## dissociation step N₂(ad) → 2 N(ad) on tetragonal MoSi₂(112) with Si termination and 9.7 × 10¹⁴ preadsorbed N atoms per cm², A = 1.24 nm²
harmonic transition-state theory on rev-vdW-DF2 results
remark: this method missed its lab check on clean surfaces' barriers; the surface itself rearranges; the layer rearranges into a lower form than its reference; the layer has a lower arrangement that the search missed; may include a further rebuilding of the surface
base-10 logarithm of the per-site reverse rate constant in s⁻¹ at 300 °C and unit coverages: -2.6

## the reaction Al(CH3)Cl2* → Al(CH3)Cl* + Cl* on Mo(110)
harmonic transition-state theory on rev-vdW-DF2 results
remark: this method missed its lab check on barriers; a pose with a barely broken bond is lower; no saddle, as the path falls straight to the products; a reactant or product has no intact minimum; further bonds break past the saddle
base-10 logarithm of the per-site reverse rate constant in s⁻¹ at 300 °C and unit coverages: 13.1

## I loss from SiF₂I* to give SiF₂* and I* on Si-terminated C49-TiSi₂(021) (a axis shortest, b axis longest)
harmonic transition-state theory on RPBE//rev-vdW-DF2 results
remark: the surface itself rearranges; an earlier saddle may be higher
base-10 logarithm of the per-site reverse rate constant in s⁻¹ at 300 °C and unit coverages: 4.0

## the reaction Si2H6* → 2 SiH3* on Ru(0001) precovered with 11.8 Si per nm², 1.02 nm² cell
harmonic transition-state theory on optB88-vdW//rev-vdW-DF2 results
remark: the same calculation in rev-vdW-DF2 missed its lab check on clean surfaces' barriers; the surface itself rearranges; the layer rearranges into a lower form than its reference; the layer has a lower arrangement that the search missed; a lower path, on which other bonds change too, may exist
base-10 logarithm of the per-site reverse rate constant in s⁻¹ at 300 °C and unit coverages: -9.1

## CO₂* → CO* + O* on Rh(211)
harmonic transition-state theory on RPBE//rev-vdW-DF2 results
base-10 logarithm of the per-site reverse rate constant in s⁻¹ at 300 °C and unit coverages: -2.2
reactive sticking coefficient at 300 °C (log10): -11.5